PtAg3 [Pm-3m], (110) surface, ending in PtAg over 2 Ag and, on the other side, ending in 2 Ag over PtAg
functional: r²SCAN
mean surface excess energy per unit area: 1.31 J m⁻²
half the trace of the mean surface stress tensor (tensile positive): 1.2 N/m

Ga3AlP4 [I-42m], (110) surface, ending in Ga2P2 over GaAlP2 and, on the other side, ending in GaAlP2 over Ga2P2
functional: r²SCAN
mean surface excess energy per unit area: 0.95 J m⁻²
energy of the lowest unoccupied surface state below the CBM: 0.48 eV
half the trace of the mean surface stress tensor (tensile positive): 0.6 N/m

ordered CuGa$_{0.5}$Al$_{0.5}$S$_2$(101) slab [No. 82], outermost layer Cu, subsurface S, Cu, S and Ga and, on the other side, outermost layer S, subsurface Al, S and Ga
functional: r²SCAN
mean surface excess energy per unit area: 0.64 J m⁻²
half the trace of the mean surface stress tensor (tensile positive): -0.2 N/m

niobium(II) sulfide (NbS) [No. 187], (21$\bar{3}$1)-oriented surface, outermost layer Nb, subsurface S and, on the other side, outermost layer S, subsurface Nb
functional: r²SCAN
mean surface excess energy per unit area: 1.08 J m⁻²
half the trace of the mean surface stress tensor (tensile positive): 1.4 N/m

YbNi5 [P6/mmm], (10-11) surface, ending in half a plane of Ni over Ni and Ni and, on the other side, ending in half a plane of Ni over YbNi2
functional: r²SCAN
mean surface excess energy per unit area: 2.12 J m⁻²
half the trace of the mean surface stress tensor (tensile positive): 1.4 N/m

VRu$_2$Ir(1$\bar{1}$0) slab [No. 1], outermost layer VRu$_2$Ir, subsurface VRu$_2$Ir
functional: r²SCAN
mean surface excess energy per unit area: 2.61 J m⁻²
half the trace of the mean surface stress tensor (tensile positive): 2.9 N/m

Cu$_2$CdSnSe$_3$S(110) slab [No. 8], outermost layer half a layer of Cd, subsurface Se
functional: r²SCAN
mean surface excess energy per unit area: 0.50 J m⁻²
half the trace of the mean surface stress tensor (tensile positive): -0.1 N/m

perovskite-type YRh3B [Pm-3m], (110) surface, ending in YRhB over 2 Rh and, on the other side, ending in 2 Rh over YRhB
functional: r²SCAN
mean surface excess energy per unit area: 2.26 J m⁻²
half the trace of the mean surface stress tensor (tensile positive): 1.4 N/m

Co$_4$Al$_3$Si(100) slab [No. 123], outermost layer 4 Co, subsurface Al$_3$Si and, on the other side, outermost layer Al$_3$Si, subsurface 4 Co
functional: r²SCAN
mean surface excess energy per unit area: 2.67 J m⁻²
half the trace of the mean surface stress tensor (tensile positive): 2.5 N/m

GdMn$_4$Al$_8$(101) slab [No. 139], outermost layer GdMn$_2$Al$_2$, subsurface Al and, on the other side, outermost layer Al, subsurface Al and Mn$_2$Al$_2$
functional: r²SCAN
mean surface excess energy per unit area: 1.59 J m⁻²
half the trace of the mean surface stress tensor (tensile positive): 0.0 N/m

NbAs [I41md], (101) surface, ending in half a plane of As over Nb and, on the other side, ending in half a plane of As over As and Nb
functional: r²SCAN
mean surface excess energy per unit area: 2.21 J m⁻²
half the trace of the mean surface stress tensor (tensile positive): 1.5 N/m

(110) perovskite-type PrRh3B surface, PrRhB termination above 2 Rh and, on the other side, 2 Rh termination above PrRhB
functional: r²SCAN
mean surface excess energy per unit area: 2.06 J m⁻²
half the trace of the mean surface stress tensor (tensile positive): 1.3 N/m